RPBE on rescaled r²SCAN geometries gives the V_Ti–N complex in cubic RuTi [Pm$\bar{3}$m] (N next to 1 Ru and 4 Ti, one Ru atom moved from its own site to a site of Ti, including the vacancy's formation, N taken from NH3 with release of H2, removed Ti referred to the pure element) (remark: not checked against measurements) a heat of solution without zero-point correction of 4.01 eV and a solution energy with zero-point vibrational energy (ZPVE) evaluated at the r2SCAN level of 3.61 eV. rev-vdW-DF2 gives the reaction C2* → 2 C* on Al/Cu-terminated η2-CuAl(001) (axes b < c < a) (remark: not checked against measurements) a reaction energy with each species adsorbed separately of 0.72 eV. ωB97M-V/SMD//B3LYP-D4 predicts that H$_3$PO$_4$-promoted Si–O bond cleavage by water in the aluminum silicate cluster Si(OH)$_3$-OAl(OH)$_2$(H$_2$O) in aqueous solution (3 further explicit waters, etchant at 1 mol/L, an alternative to the lowest path found, associative path) (remark: this method missed its lab check; the metal has fewer neighbors than in many solids, so may react far more easily than its film; the metal may hold too few waters; forms with a further bridge, which can be much lower, were left out) has a ΔG‡(25 °C, largest rise from reactants or any earlier minimum) of 86.8 kJ/mol. PBEsol on r²SCAN+rVV10 geometries gives perovskite-phase NaTaO$_3$ ((111) film at -2% biaxial strain, space group P21/c, pseudocubic axes a ≤ b ≤ c) (remark: not checked against measurements) an average BEC of Na along a of 1.07 e, an average Z*$_{bb}$(Na) of 1.05 e, a mean Na Born charge Z* parallel to the c axis of 1.05 e, an average BEC of Ta along a of 8.25 e, an average Z*$_{bb}$(Ta) of 8.23 e and a mean Ta Born charge Z* parallel to the c axis of 8.23 e. r²SCAN+rVV10 predicts that antipolar orthorhombic (Pbca) HfO2 with Be on 3.12% of the cation sites and compensating vacancies on 1.56% of the O sites (clamped to the polar phase's (001) plane at -2% biaxial strain, in its own lowest orientation, one quasi-random Hf31BeO63 cell) (remark: not checked against measurements) has a shortest lattice parameter of the pseudocubic cell of 4.932 angstrom, a b$_{pc}$ (a$_{pc}$ ≤ b$_{pc}$ ≤ c$_{pc}$) of 5.127 angstrom and a longest pseudocubic lattice constant of 5.214 angstrom. DD-PBE0 on HSE06 geometries predicts that a Ni$_{Zn}$ center in wurtzite ZnO [P6$_3$mc] (charge 0, spin 1, about Cs symmetry, nucleus: O with 4 Zn at 1.97 to 1.98 Å, 4.95 Å from the atom with the most spin) has an isotropic hyperfine parameter a for ¹⁷O of -0.74 MHz, an anisotropic ¹⁷O hyperfine coupling constant b (A∥ = a + 2b) of -0.21 MHz, a ¹⁷O nuclear quadrupole coupling e²Qq/h of -0.10 MHz and a N↑ − N↓ in the atom's Voronoi cell of 0.002 electrons. harmonic transition-state theory on RPBE//rev-vdW-DF2 predicts that HCOOH* → COOH* + H* on EtCp-precovered Rh(211) (1.7 EtCp/nm²) (1.78 nm² cell) has a log10(k$_f$/s⁻¹) at 200 °C of 11.1, a log10(k$_f$/s⁻¹) at 300 °C of 11.3, a log10(k$_f$/s⁻¹) at 400 °C of 11.5 and a base-10 logarithm of the per-site reverse rate constant in s⁻¹ at 300 °C and unit coverages of 5.0. r²SCAN+rVV10 gives the reaction ZnEt2 → ZnEt* + Et* (dissociative adsorption) on W(110) with a half-monolayer (2×1) array of O adatoms in 3-fold hollow positions (1.13 nm² cell) (remark: this method missed its lab check on barriers; no saddle was found; the barrier from the intact adsorbed state is unknown) an E$_{act}$, measured from the start of the reaction coordinate of 0.00 eV. transition-state theory on RPBE//r²SCAN+rVV10 gives the etch step (*Ge)2(*GeH)Si(OH) + HF(g) + H2O(g) → (*Ge)(*GeH)SiF(OH) + *GeH + H2O(g) (HF breaking the Si-Ge back bond, with H2O as the proton's relay) on OH/H-terminated Si$_{0.5}$Ge$_{0.5}$(100) (OH on Si and H on Ge in each dimer, alternating sides of the row) (at the Si that starts bonded to O at 1.66, Ge at 2.39, Ge at 2.39 and Ge at 2.46 Å, whose 2.39 Å bond breaks, 1.22 nm² cell) (remark: r2SCAN+rVV10 missed its lab check on barriers; a lower path may exist; one random arrangement of the alloy) a decadic logarithm of the barrier-crossing rate constant in s⁻¹ from the adsorbed state at 25 °C of -16.1, a decadic logarithm of the barrier-crossing rate constant in s⁻¹ from the adsorbed state at 250 °C of -4.0 and a decadic logarithm of the barrier-crossing rate constant in s⁻¹ from the adsorbed state at 600 °C of 2.6. r²SCAN+rVV10 on r²SCAN geometries gives decohesion at a (100) layer of arsenic atoms substituting for molybdenum in cubic Mo [Im$\bar{3}$m] (2.52 As per nm² or 1 per 4 primitive cells of the plane, neutral cell, cut between atomic planes 1.58 Å apart) (remark: the same calculation in r2SCAN missed its lab check; r2SCAN probably overstates the clean faces' magnetism) a segregation energy per As atom from the bulk to the relaxed fracture surface (negative for an embrittler) of -2.55 eV and a relative change in relaxed work of separation with respect to the pure crystal of -13.7 %. transition-state theory on RPBE//r²SCAN+rVV10 predicts that the reaction O-AlCl2* + H2 → O-AlHCl* + HCl (co-reactant's ligand exchange; following O-H* + AlCl3 → O-AlCl2* + HCl; the grafted Al is bonded to one O and one OH of the surface) on (101) face of α-cristobalite (SiO$_2$) bearing 4.9 single silanols (≡Si–OH) per square nanometre (1.63 nm² cell) (remark: r2SCAN+rVV10 missed its lab check on barriers) has a log10 of the pseudo-first-order rate constant (s⁻¹) for reaction of a free site with the gas at 1 Torr and 100 °C of -24.0, a log10 of the pseudo-first-order rate constant (s⁻¹) for reaction of a free site with the gas at 1 Torr and 200 °C of -18.2, a log10 of the pseudo-first-order rate constant (s⁻¹) for reaction of a free site with the gas at 1 Torr and 300 °C of -14.4 and a log10 of the pseudo-first-order rate constant (s⁻¹) for reaction of a free site with the gas at 1 Torr and 400 °C of -11.8. LAK ΔSCF on r²SCAN geometries predicts that an O atom (neighbours Ga at 1.87 Å (which has 4 O), Ga at 1.94 Å (4 O), Ga at 2.07 Å (5 O), In at 2.43 Å (6 O); 3.42 Å from the defect) at an O vacancy holding one H (charge +1; as H on metal; the missing O was bonded to 1 In, 1 Ga and 2 Zn; nearest metals Zn at 1.9 Å, Zn at 1.9 Å, In at 2.2 Å, Ga at 2.5 Å and Ga at 3.6 Å) in amorphous In-Ga-Zn oxide (In:Ga:Zn = 1:4:1) (remark: not checked against measurements; a learned potential made the glass; without the cell's charged background, about 0.2 eV higher per unit of positive charge) has an O 1s chemical shift in binding energy, referenced to the average of all O sites in the defect-free film of 0.89 eV.